* Cd$_{3}$Zn$_{2}$Te$_{3}$Se$_{2}$ [Cm]: GAM formation enthalpy -0.41 eV atom⁻¹
* platinum arsenide (PtAs) [P6$_{3}$/mmc]: HISS calculated band gap 0.00 eV
* hafnium zirconium nitride (Hf$_{2}$Zr$_{2}$N$_{3}$) [C2/m], (110)-oriented surface, 9.2 Å film: rev-vdW-DF2 (remark: doubtful: it includes the strain energy of another functional's geometry) surface energy per unit area 2.62 J m-2
* intermetallic ScHfAu$_{4}$, (010) film, about 9 Å thick ({100} on the underlying tetragonal axes): HSE06 work function 4.12 eV
* γ2-Mn$_{5}$Al$_{8}$ [R3m], lithium at the aluminum position (next to 7 Al and 5 Mn), 1 in 16: PBEsol+DMFT largest lasting magnetic moment of any d shell in the paramagnetic regime 2.594 μ_B, maximum equal-time d-shell moment 3.022 μ_B
* B2 PdCu: optB86b-vdW (remark: doubtful: the average over energy may be far from the value at the Fermi level itself, and can even change the other way) average DOS within approximately ±0.4 eV of the Fermi level 1.142 states/eV per atom
* yttrium zirconium nitride (YZr$_{5}$N$_{6}$) [C2/m], (010)-oriented surface, 14.6 Å film: LDA average DOS within approximately ±0.2 eV of the Fermi level 0.324 states/eV per atom
* calcium gold germanide (Ca$_{4}$Au$_{2}$Ge) [R$\bar{3}$m], (10$\bar{1}$1)-oriented surface, 12.9 Å film: r²SCAN average DOS within approximately ±0.2 eV of the Fermi level 0.409 states/eV per atom
* intermetallic NbNi [P4/mmm], (101)-oriented surface, 13.2 Å film: r²SCAN surface energy per unit area 2.38 J m-2
* CuMoO$_{4}$-III, arsenic at the copper position, 1 in 4: PBEsol+DMFT (remark: not the ground state) largest lasting magnetic moment of any d shell in the paramagnetic regime 0.930 μ_B, maximum equal-time d-shell moment 1.626 μ_B
* In$_{3}$Ga$_{3}$P$_{2}$Sb$_{4}$ [C222]: HSE06 calculated band gap 0.38 eV
* Ba2ZrTiO6 [Fm-3m], Sb substituting for Ti, 1 in 4: LDA (remark: doubtful: it includes the strain energy of another functional's geometry) ΔE$_{sub}$ 5.81 eV